[DFT (r2SCAN)] Y6RhZn [I4/mmm, No. 139]: elastic constant (C11) = 84.7 GPa, elastic constant (C12) = 44.1 GPa, elastic constant (C13) = 38.9 GPa, elastic constant (C33) = 75.1 GPa, elastic constant (C44) = 33.5 GPa, elastic constant (C66) = 33.5 GPa
[DFT (r2SCAN)] AgZnPS4 [I-4]: elastic constant (C16) = -1.2 GPa
[DFT (r2SCAN)] Zr2PtGe2 [C2/m, No. 12]: elastic constant (C44) = 89.9 GPa, elastic constant (C55) = 67.1 GPa, elastic constant (C66) = 75.5 GPa, elastic constant (C15) = 0.7 GPa, elastic constant (C25) = 14.7 GPa, elastic constant (C35) = 15.8 GPa
[DFT (r2SCAN)] Ti3FeAs2 [P-4m2, No. 115]: elastic constant (C11) = 193 GPa, elastic constant (C12) = 155 GPa, elastic constant (C13) = 82.3 GPa, elastic constant (C33) = 276 GPa, elastic constant (C44) = 57.6 GPa, elastic constant (C66) = 127 GPa
[DFT (r2SCAN)] Mg5NiCu4 [P4/mmm, No. 123]: elastic constant (C11) = 105 GPa, elastic constant (C12) = 66.4 GPa, elastic constant (C13) = 70.0 GPa, elastic constant (C33) = 97.3 GPa, elastic constant (C44) = 71.7 GPa, elastic constant (C66) = 69.4 GPa
[r2SCAN+U] V3OF5 [C2/m, No. 12]: elastic constant (C11) = 216 GPa, elastic constant (C12) = 61.0 GPa, elastic constant (C13) = 132 GPa, elastic constant (C22) = 230 GPa, elastic constant (C23) = 62.4 GPa, elastic constant (C33) = 197 GPa
[DFT (r2SCAN)] Sr2Au3GaAl4 [P-4m2, No. 115]: elastic constant (C11) = 129 GPa, elastic constant (C12) = 37.4 GPa, elastic constant (C13) = 64.2 GPa, elastic constant (C33) = 119 GPa, elastic constant (C44) = 28.5 GPa, elastic constant (C66) = 25.8 GPa
[r2SCAN+U+rVV10] Fe(CO3)2 [P-3, No. 147]: elastic constant (C11) = 142 GPa, elastic constant (C12) = 16.5 GPa, elastic constant (C13) = 15.0 GPa, elastic constant (C33) = 49.6 GPa, elastic constant (C44) = 12.7 GPa, elastic constant (C14) = -2.9 GPa
[DFT (r2SCAN)] Sr2NiGe3 [Pmm2, No. 25]: elastic constant (C11) = 113 GPa, elastic constant (C12) = 23.9 GPa, elastic constant (C13) = 59.3 GPa, elastic constant (C22) = 98.4 GPa, elastic constant (C23) = 16.1 GPa, elastic constant (C33) = 138 GPa
[r2SCAN+rVV10] C6H14N4S2 [P-1]: elastic constant (C24) = 1.9 GPa, elastic constant (C25) = -1.9 GPa, elastic constant (C26) = 2.3 GPa, elastic constant (C34) = 5.0 GPa, elastic constant (C35) = -1.9 GPa, elastic constant (C36) = -1.9 GPa
[DFT (r2SCAN)] Mg6Sn5Bi [Immm, No. 71]: elastic constant (C11) = 58.8 GPa, elastic constant (C12) = 37.1 GPa, elastic constant (C13) = 54.9 GPa, elastic constant (C22) = 82.5 GPa, elastic constant (C23) = 31.7 GPa, elastic constant (C33) = 59.4 GPa
[r2SCAN+rVV10] C12H16AuNS [P-1, No. 2]: elastic constant (C44) = 3.1 GPa, elastic constant (C55) = 9.4 GPa, elastic constant (C66) = 6.7 GPa, elastic constant (C14) = -1.1 GPa, elastic constant (C15) = 0.9 GPa, elastic constant (C16) = -1.6 GPa
[DFT (r2SCAN)] Hf2TiAs3 [P-3m1, No. 164]: elastic constant (C11) = 206 GPa, elastic constant (C12) = 57.7 GPa, elastic constant (C13) = 84.7 GPa, elastic constant (C33) = 178 GPa, elastic constant (C44) = 100 GPa, elastic constant (C14) = 39.5 GPa
[r2SCAN+rVV10] C11H13N3O9Zn [P-1, No. 2]: elastic constant (C45) = 0.3 GPa, elastic constant (C46) = 1.3 GPa, elastic constant (C56) = 1.5 GPa
[DFT (r2SCAN)] LaYS3 [Pnma, No. 62]: elastic constant (C11) = 102 GPa, elastic constant (C12) = 60.5 GPa, elastic constant (C13) = 64.5 GPa, elastic constant (C22) = 158 GPa, elastic constant (C23) = 55.7 GPa, elastic constant (C33) = 108 GPa
[DFT (r2SCAN)] Sc3Hf [Imm2, No. 44]: elastic constant (C44) = 43.4 GPa, elastic constant (C55) = 42.4 GPa, elastic constant (C66) = 44.9 GPa
[DFT (r2SCAN)] GaRh2Se4 [Fd-3m, No. 227]: elastic constant (C11) = 103 GPa, elastic constant (C12) = 66.8 GPa, elastic constant (C44) = 35.6 GPa
[DFT (r2SCAN)] NaYbS2 [R-3m]: elastic constant (C11) = 107 GPa, elastic constant (C12) = 26.6 GPa, elastic constant (C13) = 26.9 GPa, elastic constant (C33) = 68.4 GPa, elastic constant (C44) = 27.5 GPa, elastic constant (C14) = 6.8 GPa
[r2SCAN+U] Fe(TeO3)F [P21/c, No. 14]: elastic constant (C11) = 87.7 GPa, elastic constant (C12) = 35.0 GPa, elastic constant (C13) = 50.7 GPa, elastic constant (C22) = 95.5 GPa, elastic constant (C23) = 56.8 GPa, elastic constant (C33) = 206 GPa
[DFT (r2SCAN)] AgOF [P-1]: elastic constant (C44) = 4.1 GPa, elastic constant (C55) = 2.2 GPa, elastic constant (C66) = 7.6 GPa, elastic constant (C14) = 3.4 GPa, elastic constant (C15) = 4.0 GPa, elastic constant (C16) = -0.9 GPa
[DFT (r2SCAN)] HoIrGe [Pnma]: elastic constant (C44) = 91.7 GPa, elastic constant (C55) = 75.1 GPa, elastic constant (C66) = 76.3 GPa
[DFT (r2SCAN)] Zr2Ti2Co2In5 [P2/m]: elastic constant (C46) = 2.9 GPa
[r2SCAN+U] Co(SO4)2 [P1, No. 1]: elastic constant (C45) = -2.6 GPa, elastic constant (C46) = -0.1 GPa, elastic constant (C56) = 2.6 GPa
[DFT (r2SCAN)] HfTaCo2Ir2Zn2 [P-4m2, No. 115]: elastic constant (C11) = 327 GPa, elastic constant (C12) = 112 GPa, elastic constant (C13) = 180 GPa, elastic constant (C33) = 255 GPa, elastic constant (C44) = 114 GPa, elastic constant (C66) = 38.3 GPa
[r2SCAN+U] CrMoO4 [I41md]: elastic constant (C11) = 457 GPa, elastic constant (C12) = 46.9 GPa, elastic constant (C13) = 159 GPa, elastic constant (C33) = 400 GPa, elastic constant (C44) = 126 GPa, elastic constant (C66) = 52.4 GPa
[DFT (r2SCAN)] BaLa4Au5 [P4/mmm, No. 123]: elastic constant (C11) = 90.3 GPa, elastic constant (C12) = 49.4 GPa, elastic constant (C13) = 48.0 GPa, elastic constant (C33) = 92.4 GPa, elastic constant (C44) = 17.4 GPa, elastic constant (C66) = 20.9 GPa
[r2SCAN+rVV10] C7H5ONS [P21, No. 4]: elastic constant (C11) = 13.7 GPa, elastic constant (C12) = 7.2 GPa, elastic constant (C13) = 12.2 GPa, elastic constant (C22) = 29.6 GPa, elastic constant (C23) = 5.2 GPa, elastic constant (C33) = 23.6 GPa
[DFT (r2SCAN)] Sr(PF6)F [P-1, No. 2]: elastic constant (C11) = 80.9 GPa, elastic constant (C12) = 22.6 GPa, elastic constant (C13) = 9.0 GPa, elastic constant (C22) = 65.8 GPa, elastic constant (C23) = 39.2 GPa, elastic constant (C33) = 49.6 GPa
[DFT (r2SCAN)] CaCu3P2 [C2/m, No. 12]: elastic constant (C46) = 2.6 GPa
[r2SCAN+rVV10] Ba4Pd [I4/mmm, No. 139]: elastic constant (C11) = 26.2 GPa, elastic constant (C12) = 8.8 GPa, elastic constant (C13) = 6.5 GPa, elastic constant (C33) = 14.8 GPa, elastic constant (C44) = 7.9 GPa, elastic constant (C66) = 9.2 GPa
[r2SCAN+rVV10] Ba3NbAs3O [Pnma, No. 62]: elastic constant (C11) = 88.5 GPa, elastic constant (C12) = 22.8 GPa, elastic constant (C13) = 16.0 GPa, elastic constant (C22) = 90.4 GPa, elastic constant (C23) = 29.3 GPa, elastic constant (C33) = 66.3 GPa
[DFT (r2SCAN)] Mg2RhAl4Ge2 [I4/mmm, No. 139]: elastic constant (C11) = 153 GPa, elastic constant (C12) = 48.7 GPa, elastic constant (C13) = 61.0 GPa, elastic constant (C33) = 134 GPa, elastic constant (C44) = 51.8 GPa, elastic constant (C66) = 35.5 GPa